According to PBEsol+SOC, V2MoRu (space group Fm-3m) (remark: doubtful) has a mean Fermi velocity of 2.999 10⁵ m/s.
According to HSE06, HfTa3Ga2N2 (space group P3m1) (remark: doubtful: it includes the strain energy of another functional's geometry) has a formation energy of -0.78 eV/atom.
According to PBEsol, orthorhombic TiNbPd₄ (space group #47) has a formation energy of -0.55 eV/atom.
According to optPBE-vdW, tetragonal IrPtAl₂ (space group #123) has a formation energy of -0.92 eV/atom.
At the PBEsol level, monoclinic Cu₂Te₂S (space group #12) shows a density of states within about 0.2 eV of the Fermi level of 0.456 states/eV per atom.
At the PET-OMAD-S+D3(BJ) (machine-learned potential) level, half-Heusler HfRhAs (space group F-43m) shows a bulk modulus of 176 GPa.
According to r²SCAN+D3(BJ), orthorhombic Li₃BrCl₂ (space group #44) has a calculated band gap of 5.95 eV.
According to PBEsol, CuBiO2 (space group C2/m) has a volume of 16.8 Å³/atom.